First-principles data

1. tetragonal KTlIn₂Te₄ [I422], temperature: 300, mass of: K, mass: 204.4: Boltzmann equation in r²SCAN+rVV10, with K's mass set to 204.4 directionally averaged κ_L at 300 K from the r2SCAN phonon BTE with one element's mass altered 0.59 W m-1 K-1, phonon thermal conductivity κ_ph in the highest-κ direction at 300 K, from the Boltzmann equation with r2SCAN and a modified mass for one element 1.06 W m-1 K-1, κ_lat along the lowest-conductivity axis (T = 300 K, BTE, r²SCAN, mass of one atomic species changed) 0.35 W m-1 K-1, κ_L,max/κ_L,min at 300 K (r²SCAN, BTE, mass of one element modified) 3.01, orientationally averaged lattice thermal conductivity κ_l at 300 K with monoisotopic elements and mass substitution on one species (Peierls–Boltzmann equation, r2SCAN) 0.59 W m-1 K-1, mean phonon Γ/ω at 300 K (r2SCAN BTE, atomic mass of one species altered) 4.28 %
2. AlBN2 [I-42d], temperature: 300, grain: 20, mass of: B, mass: 27.0: Boltzmann equation in r²SCAN, with B's mass set to 27 directionally averaged κ_L at 300 K from the r2SCAN phonon BTE with one element's mass altered 85.22 W m-1 K-1, phonon thermal conductivity κ_ph in the highest-κ direction at 300 K, from the Boltzmann equation with r2SCAN and a modified mass for one element 90.97 W m-1 K-1, κ_lat along the lowest-conductivity axis (T = 300 K, BTE, r²SCAN, mass of one atomic species changed) 73.70 W m-1 K-1, κ_L,max/κ_L,min at 300 K (r²SCAN, BTE, mass of one element modified) 1.23, orientationally averaged lattice thermal conductivity κ_l at 300 K with monoisotopic elements and mass substitution on one species (Peierls–Boltzmann equation, r2SCAN) 93.52 W m-1 K-1, mean phonon Γ/ω at 300 K (r2SCAN BTE, atomic mass of one species altered) 0.30 %
3. chalcopyrite BeSiN2 [I-42d], temperature: 300, mass of: Si, mass: 12.0: Boltzmann equation in r²SCAN, with Si's mass set to 12 directionally averaged κ_L at 300 K from the r2SCAN phonon BTE with one element's mass altered 286.44 W m-1 K-1, phonon thermal conductivity κ_ph in the highest-κ direction at 300 K, from the Boltzmann equation with r2SCAN and a modified mass for one element 312.21 W m-1 K-1, κ_lat along the lowest-conductivity axis (T = 300 K, BTE, r²SCAN, mass of one atomic species changed) 273.56 W m-1 K-1, κ_L,max/κ_L,min at 300 K (r²SCAN, BTE, mass of one element modified) 1.14, orientationally averaged lattice thermal conductivity κ_l at 300 K with monoisotopic elements and mass substitution on one species (Peierls–Boltzmann equation, r2SCAN) 293.83 W m-1 K-1, mean phonon Γ/ω at 300 K (r2SCAN BTE, atomic mass of one species altered) 0.12 %
4. trigonal AlSiHSe [P3̄m1], temperature: 300, mass of: Si, mass: 105.0: Boltzmann equation in r²SCAN+rVV10, with Si's mass set to 105 directionally averaged κ_L at 300 K from the r2SCAN phonon BTE with one element's mass altered 5.84 W m-1 K-1, phonon thermal conductivity κ_ph in the highest-κ direction at 300 K, from the Boltzmann equation with r2SCAN and a modified mass for one element 8.17 W m-1 K-1, orientationally averaged lattice thermal conductivity κ_l at 300 K with monoisotopic elements and mass substitution on one species (Peierls–Boltzmann equation, r2SCAN) 6.08 W m-1 K-1, mean phonon Γ/ω at 300 K (r2SCAN BTE, atomic mass of one species altered) 2.77 %, off-diagonal share of the phonon thermal conductivity at 300 K from r2SCAN Boltzmann transport with one atomic species assigned a different mass 5.46 %, four-phonon contribution to the total scattering rate of heat-carrying phonons at 300 K with one element's mass modified (BTE, r2SCAN) 15.2 %
5. cristobalite-type BPO₄ [I4̄], temperature: 300, mass of: B, mass: 31.0: Boltzmann equation in r²SCAN, with B's mass set to 31 directionally averaged κ_L at 300 K from the r2SCAN phonon BTE with one element's mass altered 52.18 W m-1 K-1, phonon thermal conductivity κ_ph in the highest-κ direction at 300 K, from the Boltzmann equation with r2SCAN and a modified mass for one element 55.58 W m-1 K-1, κ_lat along the lowest-conductivity axis (T = 300 K, BTE, r²SCAN, mass of one atomic species changed) 45.36 W m-1 K-1, κ_L,max/κ_L,min at 300 K (r²SCAN, BTE, mass of one element modified) 1.23, orientationally averaged lattice thermal conductivity κ_l at 300 K with monoisotopic elements and mass substitution on one species (Peierls–Boltzmann equation, r2SCAN) 53.14 W m-1 K-1, mean phonon Γ/ω at 300 K (r2SCAN BTE, atomic mass of one species altered) 0.70 %
6. Tl2PdAs4Se8 [P-1], temperature: 300, mass of: Tl, mass: 23.0: Boltzmann equation in r²SCAN+rVV10, with Tl's mass set to 23 directionally averaged κ_L at 300 K from the r2SCAN phonon BTE with one element's mass altered 0.56 W m-1 K-1, phonon thermal conductivity κ_ph in the highest-κ direction at 300 K, from the Boltzmann equation with r2SCAN and a modified mass for one element 0.82 W m-1 K-1, κ_lat along the lowest-conductivity axis (T = 300 K, BTE, r²SCAN, mass of one atomic species changed) 0.33 W m-1 K-1, κ_L,max/κ_L,min at 300 K (r²SCAN, BTE, mass of one element modified) 2.50, orientationally averaged lattice thermal conductivity κ_l at 300 K with monoisotopic elements and mass substitution on one species (Peierls–Boltzmann equation, r2SCAN) 0.56 W m-1 K-1, mean phonon Γ/ω at 300 K (r2SCAN BTE, atomic mass of one species altered) 4.61 %
7. trigonal KHg₂AlTe₄ [P3₁21], temperature: 300, mass of: K, mass: 132.9: Boltzmann equation in r²SCAN, with K's mass set to 132.9 directionally averaged κ_L at 300 K from the r2SCAN phonon BTE with one element's mass altered 0.23 W m-1 K-1, phonon thermal conductivity κ_ph in the highest-κ direction at 300 K, from the Boltzmann equation with r2SCAN and a modified mass for one element 0.28 W m-1 K-1, κ_lat along the lowest-conductivity axis (T = 300 K, BTE, r²SCAN, mass of one atomic species changed) 0.14 W m-1 K-1, κ_L,max/κ_L,min at 300 K (r²SCAN, BTE, mass of one element modified) 2.04, orientationally averaged lattice thermal conductivity κ_l at 300 K with monoisotopic elements and mass substitution on one species (Peierls–Boltzmann equation, r2SCAN) 0.24 W m-1 K-1, mean phonon Γ/ω at 300 K (r2SCAN BTE, atomic mass of one species altered) 5.60 %
8. stannite Cu₂CdSiTe₄, temperature: 300, mass of: Cd, mass: 52.0: Boltzmann equation in r²SCAN, with Cd's mass set to 52 directionally averaged κ_L at 300 K from the r2SCAN phonon BTE with one element's mass altered 5.77 W m-1 K-1, phonon thermal conductivity κ_ph in the highest-κ direction at 300 K, from the Boltzmann equation with r2SCAN and a modified mass for one element 6.21 W m-1 K-1, κ_lat along the lowest-conductivity axis (T = 300 K, BTE, r²SCAN, mass of one atomic species changed) 4.89 W m-1 K-1, κ_L,max/κ_L,min at 300 K (r²SCAN, BTE, mass of one element modified) 1.27, orientationally averaged lattice thermal conductivity κ_l at 300 K with monoisotopic elements and mass substitution on one species (Peierls–Boltzmann equation, r2SCAN) 5.87 W m-1 K-1, mean phonon Γ/ω at 300 K (r2SCAN BTE, atomic mass of one species altered) 1.35 %
9. orthorhombic ordered W₀.₅Mo₀.₅S₂ [Pmmn], temperature: 300, mass of: Mo, mass: 183.8: Boltzmann equation in r²SCAN+rVV10, with Mo's mass set to 183.8 directionally averaged κ_L at 300 K from the r2SCAN phonon BTE with one element's mass altered 78.82 W m-1 K-1, phonon thermal conductivity κ_ph in the highest-κ direction at 300 K, from the Boltzmann equation with r2SCAN and a modified mass for one element 119.78 W m-1 K-1, κ_lat along the lowest-conductivity axis (T = 300 K, BTE, r²SCAN, mass of one atomic species changed) 2.09 W m-1 K-1, κ_L,max/κ_L,min at 300 K (r²SCAN, BTE, mass of one element modified) 57.19, orientationally averaged lattice thermal conductivity κ_l at 300 K with monoisotopic elements and mass substitution on one species (Peierls–Boltzmann equation, r2SCAN) 129.80 W m-1 K-1, mean phonon Γ/ω at 300 K (r2SCAN BTE, atomic mass of one species altered) 0.17 %
10. rhombohedral MgVS₂ [R3̄m], temperature: 300, grain: 20, mass of: V, mass: 24.3: Boltzmann equation in r²SCAN+rVV10, with V's mass set to 24.3 (remark: without scattering by spins) directionally averaged κ_L at 300 K from the r2SCAN phonon BTE with one element's mass altered 19.13 W m-1 K-1, phonon thermal conductivity κ_ph in the highest-κ direction at 300 K, from the Boltzmann equation with r2SCAN and a modified mass for one element 19.61 W m-1 K-1, κ_lat along the lowest-conductivity axis (T = 300 K, BTE, r²SCAN, mass of one atomic species changed) 18.19 W m-1 K-1, κ_L,max/κ_L,min at 300 K (r²SCAN, BTE, mass of one element modified) 1.08, orientationally averaged lattice thermal conductivity κ_l at 300 K with monoisotopic elements and mass substitution on one species (Peierls–Boltzmann equation, r2SCAN) 20.00 W m-1 K-1, lattice thermal conductivity along the a axis at 300 K from the Boltzmann transport equation in r2SCAN with the atomic mass of one element changed 19.61 W m-1 K-1
11. delafossite LaCuO₂, temperature: 300, mass of: Cu, mass: 197.0: Boltzmann equation in r²SCAN, with Cu's mass set to 197 directionally averaged κ_L at 300 K from the r2SCAN phonon BTE with one element's mass altered 11.03 W m-1 K-1, phonon thermal conductivity κ_ph in the highest-κ direction at 300 K, from the Boltzmann equation with r2SCAN and a modified mass for one element 15.17 W m-1 K-1, κ_lat along the lowest-conductivity axis (T = 300 K, BTE, r²SCAN, mass of one atomic species changed) 8.96 W m-1 K-1, κ_L,max/κ_L,min at 300 K (r²SCAN, BTE, mass of one element modified) 1.69, orientationally averaged lattice thermal conductivity κ_l at 300 K with monoisotopic elements and mass substitution on one species (Peierls–Boltzmann equation, r2SCAN) 11.24 W m-1 K-1, mean phonon Γ/ω at 300 K (r2SCAN BTE, atomic mass of one species altered) 2.73 %
12. pyrochlore Y₂Ge₂O₇, temperature: 300, mass of: Y, mass: 27.0: Boltzmann equation in r²SCAN, with Y's mass set to 27 directionally averaged κ_L at 300 K from the r2SCAN phonon BTE with one element's mass altered 8.41 W m-1 K-1, phonon thermal conductivity κ_ph in the highest-κ direction at 300 K, from the Boltzmann equation with r2SCAN and a modified mass for one element 8.41 W m-1 K-1, κ_lat along the lowest-conductivity axis (T = 300 K, BTE, r²SCAN, mass of one atomic species changed) 8.41 W m-1 K-1, κ_L,max/κ_L,min at 300 K (r²SCAN, BTE, mass of one element modified) 1.00, orientationally averaged lattice thermal conductivity κ_l at 300 K with monoisotopic elements and mass substitution on one species (Peierls–Boltzmann equation, r2SCAN) 8.51 W m-1 K-1, mean phonon Γ/ω at 300 K (r2SCAN BTE, atomic mass of one species altered) 2.05 %